DFT results

Q: What does HSE06 give for a 2D form of Cu₂WS₂Se₂ (Cmm2) (2-layer stack) (remark: doubtful)?
A: The conduction band minimum below the vacuum level is 4.3 eV.

Q: What does PBEsol give for a (100) surface slab of NiSb₂ (about 10 Å thick, with lead in place of the outermost antimony)?
A: The work function is 4.1 eV.

Task: estimate the PBE result for Mg2ZnCdW4O16 (C2) (remark: doubtful: it includes the strain energy of another functional's geometry).
Answer: enthalpy of formation -2.2 eV per atom

Q: What does SevenNet-0 (machine-learned potential) give for the point defect V_{La}⁰ in LaIn₃ (Pm3̄m) (32-site supercell, μ_La at the La-rich limit)?
A: The E_f is 2.3 eV.

Task: estimate the LDA result for the point defect B_{C} (next to 3 Ti and 3 Zr) in ZrTi₂C₃ (P3̄m1) (1 in every 12 substituted) (remark: doubtful: it includes the strain energy of another functional's geometry).
Answer: ΔE_sub 1.1 eV

Q: What does PET-OMAD-S (machine-learned potential) give for Ge2S3Se (R-3m)?
A: The modulus of rigidity (Hill average) is 36.18 GPa, the Hill-averaged Young's modulus is 89.24 GPa, the second-order elastic constant C11 is 109.9 GPa, the second-order elastic constant C12 is 30.38 GPa, the second-order elastic constant C13 is 25.41 GPa and the second-order elastic constant C33 is 119.9 GPa.

Q: What does PBEsol give for the point defect Fe_{Cd} in Cd₄SeS₃ (P4̄3m) (1 in every 16 substituted)?
A: The total spin magnetic moment of the cell is 4.074 μB and the largest local spin magnetic moment μ_spin is 3.144 μB.

Q: What does PBEsol give for Hf₆O (P3̄1c)?
A: The DOS within ~0.4 eV of EF is 0.599 states/eV per atom.